{"formula": "ULu6O12", "sg": "R-3", "xc": "r²SCAN", "formation energy from the elements [eV/atom]": -3.80}
{"formula": "Hg2RbF8", "sg": "P-1", "xc": "r²SCAN", "formation energy from the elements [eV/atom]": -1.54}
{"formula": "FeK2Br4", "sg": "P-1", "xc": "r2SCAN+U+rVV10", "formation energy from the elements [eV/atom]": -1.48}
{"formula": "PtCo3", "sg": "P4/mmm", "xc": "r²SCAN", "formation energy from the elements [eV/atom]": -0.03}
{"formula": "Y3Ge5", "sg": "Fdd2", "xc": "r²SCAN", "formation energy from the elements [eV/atom]": -0.77}
{"formula": "CsAcZnO3", "sg": "P21/m", "xc": "r²SCAN", "formation energy from the elements [eV/atom]": -2.32}
{"formula": "C16H13CuIN2P", "sg": "P-1", "xc": "r2SCAN+rVV10", "formation energy from the elements [eV/atom]": 0.01}
{"formula": "HfMoC2", "sg": "R3m", "xc": "r²SCAN", "formation energy from the elements [eV/atom]": -0.53}
{"formula": "Re2NS2Cl11", "sg": "C2/c", "xc": "r2SCAN+rVV10", "formation energy from the elements [eV/atom]": -0.63}
{"formula": "Rh5CaAs2", "sg": "Immm", "xc": "r²SCAN", "formation energy from the elements [eV/atom]": -0.56}
{"formula": "Ag2NaCs3H6", "sg": "P-3m1", "xc": "r²SCAN", "formation energy from the elements [eV/atom]": -0.16}
{"formula": "HfZr", "sg": "P-6m2", "xc": "r²SCAN", "formation energy from the elements [eV/atom]": 0.01}
{"formula": "Cr(NH3)2F3", "sg": "C2/m", "xc": "r2SCAN+U+rVV10", "formation energy from the elements [eV/atom]": -1.34}
{"formula": "La5C2I9", "sg": "P-1", "xc": "r2SCAN+rVV10", "formation energy from the elements [eV/atom]": -1.54}
{"formula": "BiK2Cs4As", "sg": "P-6m2", "xc": "r2SCAN+rVV10", "formation energy from the elements [eV/atom]": -0.49}
{"formula": "Y5Sn13", "sg": "Immm", "xc": "r²SCAN", "formation energy from the elements [eV/atom]": -0.52}
{"formula": "Ga2ZnLa2", "sg": "C2/m", "xc": "r²SCAN", "formation energy from the elements [eV/atom]": -0.64}
{"formula": "GdNaBr4", "sg": "P-1", "xc": "r2SCAN+rVV10", "formation energy from the elements [eV/atom]": -1.99}
{"formula": "UCsTe6", "sg": "Pnma", "xc": "r2SCAN+rVV10", "formation energy from the elements [eV/atom]": -0.71}
{"formula": "Al2Bi2Ag2S3Cl8", "sg": "P-62c", "xc": "r2SCAN+rVV10", "formation energy from the elements [eV/atom]": -1.19}
{"formula": "SnGaAg2La", "sg": "P4/nmm", "xc": "r²SCAN", "formation energy from the elements [eV/atom]": -0.46}
{"formula": "Ga2AgCa", "sg": "Pnma", "xc": "r²SCAN", "formation energy from the elements [eV/atom]": -0.45}
{"formula": "PuSrBaN3", "sg": "C2/c", "xc": "r²SCAN", "formation energy from the elements [eV/atom]": -1.03}
{"formula": "CdCs6F8", "sg": "R-3", "xc": "r²SCAN", "formation energy from the elements [eV/atom]": -2.77}
{"formula": "IrCa3Sr6", "sg": "Cmcm", "xc": "r²SCAN", "formation energy from the elements [eV/atom]": -0.08}
{"formula": "Bi2ErNa3Se6", "sg": "C2/m", "xc": "r2SCAN+rVV10", "formation energy from the elements [eV/atom]": -1.23}
{"formula": "TaCu2KSe4", "sg": "Ama2", "xc": "r2SCAN+rVV10", "formation energy from the elements [eV/atom]": -0.83}
{"formula": "Ga12NiEr4", "sg": "Im-3m", "xc": "r²SCAN", "formation energy from the elements [eV/atom]": -0.59}
{"formula": "Au2InGe", "sg": "Pmmn", "xc": "r²SCAN", "formation energy from the elements [eV/atom]": -0.10}
{"formula": "Sn4IrRhSr2", "sg": "Amm2", "xc": "r²SCAN", "formation energy from the elements [eV/atom]": -0.64}
{"formula": "PtSbTe", "sg": "Pmn21", "xc": "r2SCAN+rVV10", "formation energy from the elements [eV/atom]": -0.41}
{"formula": "Cs3SI", "sg": "Pnma", "xc": "r2SCAN+rVV10", "formation energy from the elements [eV/atom]": -1.45}